Computed values

At the DFT-PBE level, beta-quartz GeO2 shows a calculated band-gap energy of 2.82 eV. In experiments on GeO2 (rutile, P42/mnm), the band gap is 4.68 eV.

At the DFT-PBEsol level, Ir substituting for Co in CoNiSi2 (space group Pmmm) (under -3.6% of biaxial strain in the (100) plane, 1 in 8) shows an energy of substitution of 0.52 eV.

According to DFT-PBEsol, cubic LiCdPtSn (space group #216) has an atomic volume of 17.2 Å3/atom.

According to DFT-r2SCAN, a thortveitite-type Sc2Si2O7(1 1 0) slab (15.2 Å thick film) has an E_vac − E_CBM of 2.85 eV.

At the HSE06@PBE level, a (10-10) film of SiO2 (about 7 Å thick, with S for the outermost O) shows an E_vac − E_CBM of 4.77 eV.

At the optB88-vdW level, a wurtzite AlP(10-10) slab (10.0 Å thick film) (remark: doubtful: it includes the strain energy of another functional's geometry) shows a specific surface energy of 1.00 J m-2.

According to PBE+D3, a 2D slab of InBiBr6 has an E_vac − E_CBM of 4.42 eV.

According to DFT-PBE, HfTi3O8 (space group Cmmm) has a calculated widest band gap in the vicinity of the Fermi level of 1.981 eV and a calculated electronic gap between occupied and empty levels of 1.981 eV.

At the DFT-r2SCAN level, an orthorhombic CoPd(1 0 0) slab (space group #59) (5.3 Å thick film) shows a net magnetic moment μ of 1.22 μ_B/atom.

According to DFT-PBEsol, a hexagonal diamond Sn(0001) slab (space group #194) (11.4 Å layer with hydrogen surface passivation) has an excess energy per unit surface area vs. the bulk and free H2 molecules of 0.384 J m-2.

At the DFT-PBE level, a tetragonal LuZrSb(1 0 0) slab (space group #139) (6.4 Å thick film) shows a calculated band-gap energy of 0.00 eV.

According to MACE-MPA-0 (machine-learned potential), monoclinic Mg8ZnCdO10 (space group #10) has an atomic volume of 10.1 Å3/atom.